Relaxed structures from a DFT study of these cases:
- the sublimation Zn3(C5H12N3)3(Et)3(s) → Zn3(C5H12N3)3(Et)3(g) (C5H12N3 has SMILES CN(C)C(=[N-])N(C)C); molecular crystal
- the sublimation 1/3 Zn3(C5H12N3)3(Et)3(s) → ZnC7H17N3(g) (C5H12N3 has SMILES CN(C)C(=[N-])N(C)C); molecular crystal
- solid Zn3(C5H12N3)3(Et)3 (C5H12N3 has SMILES CN(C)C(=[N-])N(C)C); molecular crystal
- gaseous Zn3(C5H12N3)3(Et)3 (C5H12N3 has SMILES CN(C)C(=[N-])N(C)C)
- gaseous ZnC7H17N3, the monomer of Zn3(C5H12N3)3(Et)3 (C5H12N3 has SMILES CN(C)C(=[N-])N(C)C)

They can include metastable forms, forms that only their symmetry keeps from distorting, and reference structures, such as a clean host or a free molecule. Many lattices were held, and may come from another functional.

The crystal (ZnC7H17N3), relaxed in rev-vdW-DF2 with the lattice free:
{"group": "P-1", "cell": {"a": 10.115, "b": 11.064, "c": 13.612, "alpha": 91.46, "beta": 101.38, "gamma": 100.85}, "sites": [["C", "2i", 0.0213, 0.4714, 0.7144], ["C", "2i", 0.0224, 0.6919, 0.7315], ["C", "2i", 0.0481, 0.9667, 0.3513], ["C", "2i", 0.1217, 0.9367, 0.2678], ["C", "2i", 0.1281, 0.6029, 0.1166], ["C", "2i", 0.1618, 0.9424, 0.9433], ["C", "2i", 0.1763, 0.3024, 0.5103], ["C", "2i", 0.1832, 0.4551, 0.2469], ["C", "2i", 0.2216, 0.3272, 0.9943], ["C", "2i", 0.2556, 0.3043, 0.6187], ["C", "2i", 0.2563, 0.7381, 0.4684], ["C", "2i", 0.2873, 0.1325, 0.0459], ["C", "2i", 0.2892, 0.198, 0.8717], ["C", "2i", 0.2932, 0.9146, 0.6555], ["C", "2i", 0.3612, 0.9362, 0.0752], ["C", "2i", 0.364, 0.6201, 0.2111], ["C", "2i", 0.3658, 0.6573, 0.8964], ["C", "2i", 0.4003, 0.5976, 0.8043], ["C", "2i", 0.4174, 0.6069, 0.531], ["C", "2i", 0.4711, 0.8224, 0.5968], ["C", "2i", 0.4967, 0.9542, 0.371], ["H", "2i", 0.0041, 0.9551, 0.6667], ["H", "2i", 0.0177, 0.7107, 0.6515], ["H", "2i", 0.0258, 0.2413, 0.2343], ["H", "2i", 0.0296, 0.5371, 0.1005], ["H", "2i", 0.0307, 0.1114, 0.635], ["H", "2i", 0.04, 0.4838, 0.6374], ["H", "2i", 0.0434, 0.6199, 0.2849], ["H", "2i", 0.0468, 0.9123, 0.1957], ["H", "2i", 0.0885, 0.223, 0.496], ["H", "2i", 0.0912, 0.8898, 0.9873], ["H", "2i", 0.1061, 0.0045, 0.8978], ["H", "2i", 0.1086, 0.6961, 0.1314], ["H", "2i", 0.1213, 0.9945, 0.4236], ["H", "2i", 0.1221, 0.4752, 0.7648], ["H", "2i", 0.1295, 0.3854, 0.5003], ["H", "2i", 0.1315, 0.7043, 0.769], ["H", "2i", 0.1568, 0.3562, 0.9277], ["H", "2i", 0.1614, 0.6795, 0.4826], ["H", "2i", 0.1659, 0.8535, 0.2846], ["H", "2i", 0.166, 0.3195, 0.0564], ["H", "2i", 0.1741, 0.6047, 0.0491], ["H", "2i", 0.1889, 0.8759, 0.8926], ["H", "2i", 0.1908, 0.3115, 0.6744], ["H", "2i", 0.1981, 0.1881, 0.81], ["H", "2i", 0.2268, 0.9787, 0.6242], ["H", "2i", 0.2332, 0.8202, 0.6425], ["H", "2i", 0.2438, 0.8342, 0.469], ["H", "2i", 0.2577, 0.626, 0.9045], ["H", "2i", 0.2685, 0.7099, 0.3925], ["H", "2i", 0.2974, 0.2197, 0.6327], ["H", "2i", 0.3019, 0.8916, 0.1296], ["H", "2i", 0.3156, 0.4006, 0.0162], ["H", "2i", 0.3249, 0.5344, 0.5061], ["H", "2i", 0.3251, 0.9363, 0.7381], ["H", "2i", 0.3311, 0.6165, 0.7351], ["H", "2i", 0.3373, 0.1175, 0.8675], ["H", "2i", 0.3433, 0.3829, 0.6374], ["H", "2i", 0.3632, 0.2816, 0.8607], ["H", "2i", 0.3752, 0.7212, 0.2098], ["H", "2i", 0.3807, 0.4961, 0.807], ["H", "2i", 0.3833, 0.7586, 0.8935], ["H", "2i", 0.3853, 0.8626, 0.0297], ["H", "2i", 0.4083, 0.5878, 0.1493], ["H", "2i", 0.4113, 0.9517, 0.41], ["H", "2i", 0.4234, 0.5973, 0.2824], ["H", "2i", 0.4318, 0.6384, 0.9671], ["H", "2i", 0.4453, 0.1172, 0.6006], ["H", "2i", 0.454, 0.9304, 0.2895], ["H", "2i", 0.4579, 0.9931, 0.1172], ["H", "2i", 0.4752, 0.5822, 0.6024], ["H", "2i", 0.4812, 0.6088, 0.4731], ["N", "2i", 0.0462, 0.4323, 0.2559], ["N", "2i", 0.22, 0.5648, 0.2015], ["N", "2i", 0.2524, 0.2089, 0.9693], ["N", "2i", 0.2668, 0.3812, 0.2761], ["N", "2i", 0.286, 0.012, 0.0091], ["N", "2i", 0.3186, 0.1689, 0.14], ["N", "2i", 0.3757, 0.7235, 0.5436], ["N", "2i", 0.4006, 0.1803, 0.3687], ["N", "2i", 0.4126, 0.9263, 0.609], ["Zn", "2i", 0.2734, 0.0726, 0.2521], ["Zn", "2i", 0.278, 0.2898, 0.4011], ["Zn", "2i", 0.4074, 0.3357, 0.2078]]}

A free molecule (21 C, 51 H, 9 N and 3 Zn atoms), relaxed in rev-vdW-DF2:
84
pbc="F F F"
H -3.133 2.81 -1.484
H -3.081 4.575 -1.183
H -3.297 3.436 0.18
H 0.48 3.66 -1.624
H -0.901 4.512 -2.378
H -0.781 2.738 -2.506
H -0.959 4.747 2.836
H -2.687 4.512 2.443
H -1.545 5.065 1.177
H -1.255 1.091 2.457
H -2.076 2.288 3.489
H -0.294 2.31 3.368
H 0.544 -1.448 -5.1
H -1.053 -2.018 -5.674
H -0.163 -2.947 -4.43
H -1.865 0.689 -3.266
H -1.799 0.29 -5.012
H -0.31 0.783 -4.153
H -2.982 -3.779 -2.023
H -1.863 -4.603 -3.152
H -2.593 -3.029 -3.597
H 0.35 -2.978 -0.628
H -1.315 -3.39 -0.107
H -0.378 -4.553 -1.087
H 4.328 -1.929 0.358
H 3.836 -0.386 1.115
H 2.819 -1.115 -0.165
H 4.08 -1.748 3.244
H 4.242 -3.355 2.477
H 2.865 -3.016 3.568
H 1.952 -4.415 1.545
H 0.236 -4.903 1.664
H 1.264 -4.907 3.124
H -0.737 -1.744 3.307
H -0.75 -3.455 3.853
H -1.443 -3.007 2.266
H 4.208 2.418 -2.156
H 2.813 3.129 -1.321
H 3.6 1.699 -0.652
H 2.478 3.895 1.287
H 3.215 4.211 2.873
H 1.472 3.913 2.741
H -3.728 -1.032 -0.991
H -4.964 -1.163 0.281
H -3.708 -2.404 0.128
H 2.838 0.326 -2.664
H 2.081 1.751 -3.36
H 2.669 1.824 3.593
H 3.694 1.826 2.164
H -3.143 -0.832 2.052
H -3.222 0.546 0.955
C -0.83 2.703 0.43
C -0.87 -1.533 -2.385
C 1.34 -1.916 1.803
N 0.017 1.749 0.238
N -0.568 -0.701 -1.451
N 0.73 -0.855 1.382
N -1.34 3.529 -0.595
N -1.373 3.034 1.674
N -1.054 -1.178 -3.732
N -1.059 -2.906 -2.172
N 2.717 -2.121 1.671
N 0.69 -2.986 2.417
Zn 0.638 0.847 -1.461
Zn 1.357 1.003 1.551
Zn -1.052 -0.69 0.5
C -2.786 3.593 -0.778
C -0.596 3.604 -1.833
C -1.66 4.411 2.048
C -1.229 2.134 2.8
C -0.4 -1.939 -4.787
C -1.26 0.219 -4.052
C -2.18 -3.616 -2.769
C -0.578 -3.479 -0.933
C 3.46 -1.34 0.698
C 3.515 -2.588 2.796
C 1.058 -4.371 2.179
C -0.628 -2.787 2.984
C 3.286 2.171 -1.598
C 2.456 3.602 2.349
C -3.89 -1.317 0.064
C 2.33 1.27 -2.395
C 2.683 2.093 2.521
C -2.965 -0.53 1.004

A free molecule (21 C, 51 H, 9 N and 3 Zn atoms), relaxed in rev-vdW-DF2:
84
pbc="F F F"
H -3.108 -1.361 2.936
H -3.605 -3.083 2.978
H -4.13 -2.025 1.636
H -0.119 -3.243 1.825
H -1.199 -3.477 3.225
H -0.594 -1.84 2.849
H -3.816 -4.076 -1.398
H -4.911 -3.267 -0.242
H -3.475 -4.158 0.355
H -4.335 -1.348 -1.863
H -2.912 -2.076 -2.664
H -2.739 -0.58 -1.684
H 3.542 2.851 3.773
H 3.107 1.182 4.24
H 1.893 2.488 4.368
H 3.441 0.096 1.984
H 4.193 1.674 1.602
H 2.876 1.031 0.57
H 0.559 4.614 3.707
H 0.089 4.791 1.992
H 1.722 4.194 2.413
H -1.814 3.081 1.977
H -1.509 1.593 2.911
H -1.573 3.182 3.748
H 4.017 -0.56 -2.407
H 2.508 -1.1 -3.201
H 2.561 -0.873 -1.423
H 2.965 0.992 -4.582
H 4.244 1.676 -3.537
H 2.717 2.577 -3.792
H 2.28 3.694 -0.193
H 2.627 4.45 -1.779
H 3.368 2.878 -1.352
H -0.732 2.934 -2.208
H 0.141 4.489 -2.016
H -0.236 3.492 -0.582
H 2.91 -4.284 0.044
H 1.159 -4.037 0.192
H 2.052 -3.225 -1.092
H -0.626 -4.712 -3.821
H -1.589 -3.987 -2.52
H 0.106 -4.394 -2.235
H -3.643 1.229 1.683
H -4.055 0.066 0.418
H -4.899 1.625 0.494
H 3.302 -1.831 0.625
H 2.481 -2.665 1.931
H -0.85 -2.224 -4.238
H 0.828 -2.628 -3.915
H -2.775 2.834 -0.12
H -3.149 1.646 -1.352
C -1.925 -2.089 0.266
C 0.913 1.755 2.1
C 1.342 1.381 -1.97
N -0.865 -1.446 -0.11
N 0.373 0.843 1.361
N 0.362 0.628 -1.602
N -2.108 -2.629 1.556
N -3.031 -2.319 -0.551
N 2.276 1.833 2.409
N 0.181 2.795 2.682
N 2.553 0.922 -2.507
N 1.328 2.782 -1.855
Zn 0.883 -0.98 0.887
Zn -0.151 -1.231 -2.008
Zn -0.994 1.01 -0.105
C -3.301 -2.258 2.312
C -0.942 -2.797 2.398
C -3.852 -3.514 -0.446
C -3.254 -1.546 -1.756
C 2.726 2.107 3.765
C 3.241 1.115 1.601
C 0.665 4.165 2.703
C -1.254 2.657 2.832
C 2.917 -0.475 -2.383
C 3.151 1.58 -3.661
C 2.46 3.486 -1.268
C 0.06 3.451 -1.652
C 2.11 -3.525 -0.032
C -0.59 -3.988 -2.987
C -3.912 1.141 0.616
C 2.347 -2.319 0.888
C -0.17 -2.583 -3.443
C -2.834 1.743 -0.296

A free molecule (7 C, 17 H, 3 N and 1 Zn atoms), relaxed in rev-vdW-DF2:
28
pbc="F F F"
H 2.921 -0.387 -1.047
H 2.953 -2.173 -0.924
H 2.962 -1.17 0.557
H -0.572 -1.476 -1.674
H 0.975 -2.067 -2.346
H 0.655 -0.309 -2.271
H 0.332 -2.659 2.784
H 2.071 -2.273 2.938
H 1.41 -2.832 1.371
H 0.424 1.031 2.65
H -0.574 -0.304 3.275
H 1.127 -0.136 3.824
H -3.753 3.871 -2.339
H -3.987 2.765 -0.972
H -2.722 4.002 -0.902
H -1.492 2.845 -2.822
H -2.748 1.615 -2.891
N -0.496 0.31 0.432
Zn -1.238 1.219 -0.94
C 0.441 -0.545 0.593
N 1.099 -1.292 -0.42
N 0.938 -0.843 1.872
C 2.559 -1.255 -0.457
C 0.507 -1.277 -1.739
C 1.205 -2.222 2.257
C 0.45 -0.019 2.963
C -3.222 3.283 -1.571
C -2.224 2.299 -2.202

A free molecule (7 C, 17 H, 3 N and 1 Zn atoms), relaxed in rev-vdW-DF2:
28
pbc="F F F"
H 1.793 -2.053 0.794
H 1.43 -1.825 2.532
H 2.476 -0.656 1.672
H -0.665 -1.891 0.039
H -1.642 -0.657 0.902
H -0.891 -2 1.808
H 1.126 2.723 2.6
H 2.727 1.929 2.688
H 1.234 0.974 2.942
H 2.092 2.289 -0.94
H 1.277 3.445 0.141
H 2.987 2.995 0.451
H -3.732 -2.267 -3.473
H -2.294 -2.716 -2.537
H -3.613 -1.825 -1.76
H -3.134 0.184 -3.268
H -1.821 -0.702 -4.036
N -0.011 0.961 -0.643
Zn -1.131 0.104 -1.771
C 0.616 0.661 0.431
N 0.42 -0.489 1.242
N 1.622 1.498 0.94
C 1.592 -1.295 1.58
C -0.75 -1.294 0.976
C 1.681 1.791 2.366
C 2.013 2.618 0.102
C -3.034 -1.915 -2.693
C -2.367 -0.587 -3.084
